## SmSnF7 (P21/c)
r2SCAN results
√⟨u²⟩ per Cartesian component for Sm at 0 K: 0.032 Å
√⟨u²⟩ per Cartesian component for Sn at 0 K: 0.032 Å
√⟨u²⟩ per Cartesian component for F at 0 K: 0.067 Å

## Ca₆P₃N (R3̄)
r2SCAN+rVV10 results
√⟨u²⟩ per Cartesian component for Ca at 0 K: 0.053 Å
√⟨u²⟩ per Cartesian component for P at 0 K: 0.055 Å
√⟨u²⟩ per Cartesian component for N at 0 K: 0.063 Å

## PtNi₃Si₄ (P2₁/m)
r2SCAN results
√⟨u²⟩ per Cartesian component for Ni at 0 K: 0.040 Å
√⟨u²⟩ per Cartesian component for Pt at 0 K: 0.029 Å
√⟨u²⟩ per Cartesian component for Si at 0 K: 0.047 Å

## CrGaGeO₆ (P4₂nm)
r2SCAN+U results
√⟨u²⟩ per Cartesian component for Ga at 0 K: 0.036 Å
√⟨u²⟩ per Cartesian component for Cr at 0 K: 0.036 Å
√⟨u²⟩ per Cartesian component for Ge at 0 K: 0.034 Å
√⟨u²⟩ per Cartesian component for O at 0 K: 0.051 Å

## CrSbS4 (C2/m)
r2SCAN+rVV10 results
√⟨u²⟩ per Cartesian component for Cr at 0 K: 0.042 Å
√⟨u²⟩ per Cartesian component for Sb at 0 K: 0.036 Å
√⟨u²⟩ per Cartesian component for S at 0 K: 0.050 Å

## Ta₂FeS₆ (Cm)
r2SCAN+rVV10 results
√⟨u²⟩ per Cartesian component for Fe at 0 K: 0.038 Å
√⟨u²⟩ per Cartesian component for Ta at 0 K: 0.030 Å
√⟨u²⟩ per Cartesian component for S at 0 K: 0.046 Å

## copper magnesium tin selenide (P4̄2m)
r2SCAN results
√⟨u²⟩ per Cartesian component for Cu at 0 K: 0.055 Å
√⟨u²⟩ per Cartesian component for Mg at 0 K: 0.061 Å
√⟨u²⟩ per Cartesian component for Sn at 0 K: 0.039 Å
√⟨u²⟩ per Cartesian component for Se at 0 K: 0.044 Å

## orthorhombic Y₃Ge₅
r2SCAN results
√⟨u²⟩ per Cartesian component for Y at 0 K: 0.039 Å
√⟨u²⟩ per Cartesian component for Ge at 0 K: 0.045 Å

## WPdBaO₆ (P312)
r2SCAN results
√⟨u²⟩ per Cartesian component for Ba at 0 K: 0.040 Å
√⟨u²⟩ per Cartesian component for Pd at 0 K: 0.033 Å
√⟨u²⟩ per Cartesian component for W at 0 K: 0.030 Å
√⟨u²⟩ per Cartesian component for O at 0 K: 0.059 Å

## Rh₂SrGe₂ (I4/mmm)
r2SCAN results
√⟨u²⟩ per Cartesian component for Sr at 0 K: 0.041 Å
√⟨u²⟩ per Cartesian component for Rh at 0 K: 0.035 Å
√⟨u²⟩ per Cartesian component for Ge at 0 K: 0.039 Å

## K2PbCu(NO2)6 (Fmmm)
r2SCAN results
√⟨u²⟩ per Cartesian component for K at 0 K: 0.082 Å
√⟨u²⟩ per Cartesian component for Pb at 0 K: 0.037 Å
√⟨u²⟩ per Cartesian component for Cu at 0 K: 0.047 Å
√⟨u²⟩ per Cartesian component for N at 0 K: 0.067 Å
√⟨u²⟩ per Cartesian component for O at 0 K: 0.080 Å

## Li2CaBr4 (C2/m)
r2SCAN+rVV10 results
√⟨u²⟩ per Cartesian component for Li at 0 K: 0.102 Å
√⟨u²⟩ per Cartesian component for Ca at 0 K: 0.058 Å
√⟨u²⟩ per Cartesian component for Br at 0 K: 0.056 Å

## Mg₄P₆N₁₂Te (I4̄3m)
r2SCAN results
√⟨u²⟩ per Cartesian component for Mg at 0 K: 0.052 Å
√⟨u²⟩ per Cartesian component for P at 0 K: 0.037 Å
√⟨u²⟩ per Cartesian component for N at 0 K: 0.051 Å
√⟨u²⟩ per Cartesian component for Te at 0 K: 0.039 Å

## BiCuSnS4 (Imma)
r2SCAN results
√⟨u²⟩ per Cartesian component for Bi at 0 K: 0.037 Å
√⟨u²⟩ per Cartesian component for Cu at 0 K: 0.056 Å
√⟨u²⟩ per Cartesian component for Sn at 0 K: 0.040 Å
√⟨u²⟩ per Cartesian component for S at 0 K: 0.053 Å

## KNiGa2(PO4)3·2H2O (C2/c)
r2SCAN+U results
√⟨u²⟩ per Cartesian component for K at 0 K: 0.081 Å
√⟨u²⟩ per Cartesian component for Ni at 0 K: 0.043 Å
√⟨u²⟩ per Cartesian component for Ga at 0 K: 0.037 Å
√⟨u²⟩ per Cartesian component for H at 0 K: 0.139 Å
√⟨u²⟩ per Cartesian component for P at 0 K: 0.041 Å
√⟨u²⟩ per Cartesian component for O at 0 K: 0.061 Å

## InPd (Pm3̄m)
r2SCAN results
√⟨u²⟩ per Cartesian component for Pd at 0 K: 0.046 Å
√⟨u²⟩ per Cartesian component for In at 0 K: 0.039 Å

## LaHICl (P6₃mc)
r2SCAN+rVV10 results
√⟨u²⟩ per Cartesian component for La at 0 K: 0.036 Å
√⟨u²⟩ per Cartesian component for H at 0 K: 0.139 Å
√⟨u²⟩ per Cartesian component for I at 0 K: 0.042 Å
√⟨u²⟩ per Cartesian component for Cl at 0 K: 0.058 Å

## CrBiTeO₆ (P3̄1c)
r2SCAN+U results
√⟨u²⟩ per Cartesian component for Bi at 0 K: 0.032 Å
√⟨u²⟩ per Cartesian component for Cr at 0 K: 0.037 Å
√⟨u²⟩ per Cartesian component for Te at 0 K: 0.028 Å
√⟨u²⟩ per Cartesian component for O at 0 K: 0.055 Å

## W₂CuLaO₈ (P1̄)
r2SCAN results
√⟨u²⟩ per Cartesian component for La at 0 K: 0.034 Å
√⟨u²⟩ per Cartesian component for Cu at 0 K: 0.052 Å
√⟨u²⟩ per Cartesian component for W at 0 K: 0.029 Å
√⟨u²⟩ per Cartesian component for O at 0 K: 0.059 Å

## AlGa₂Ag₃Se₆ (I4̄)
r2SCAN results
√⟨u²⟩ per Cartesian component for Ag at 0 K: 0.056 Å
√⟨u²⟩ per Cartesian component for Ga at 0 K: 0.045 Å
√⟨u²⟩ per Cartesian component for Al at 0 K: 0.053 Å
√⟨u²⟩ per Cartesian component for Se at 0 K: 0.045 Å

## rubidium orthophosphate (Pnma)
r2SCAN results
√⟨u²⟩ per Cartesian component for Rb at 0 K: 0.051 Å
√⟨u²⟩ per Cartesian component for P at 0 K: 0.045 Å
√⟨u²⟩ per Cartesian component for O at 0 K: 0.070 Å

## Cr₃Sr₂O₈ (P1̄)
r2SCAN+U results
√⟨u²⟩ per Cartesian component for Sr at 0 K: 0.039 Å
√⟨u²⟩ per Cartesian component for Cr at 0 K: 0.037 Å
√⟨u²⟩ per Cartesian component for O at 0 K: 0.055 Å

## Ba2ZnO3 (C2/c)
r2SCAN results
√⟨u²⟩ per Cartesian component for Ba at 0 K: 0.038 Å
√⟨u²⟩ per Cartesian component for Zn at 0 K: 0.041 Å
√⟨u²⟩ per Cartesian component for O at 0 K: 0.065 Å

## La6Sb4O12Se3 (Fd-3m)
r2SCAN results
√⟨u²⟩ per Cartesian component for La at 0 K: 0.034 Å
√⟨u²⟩ per Cartesian component for Sb at 0 K: 0.035 Å
√⟨u²⟩ per Cartesian component for O at 0 K: 0.057 Å
√⟨u²⟩ per Cartesian component for Se at 0 K: 0.058 Å